Crystal & Symmetry & Method & Result \\
\hline
trigonal SmAgS$_2$ & No. 164 & vdW-DF-cx & ΔH$_f$ -1.31 eV per atom \\
tetragonal CsFeF$_4$ & No. 127 & r2SCAN+U & ΔH$_f$ -2.85 eV per atom \\
CsCdI3 & Pnma & r2SCAN & ΔH$_f$ -1.14 eV per atom \\
orthorhombic KMgAlP$_2$ & No. 66 & LAK & calculated density 2.12 g cm⁻³; formation energy with respect to competing phases -13 meV/atom \\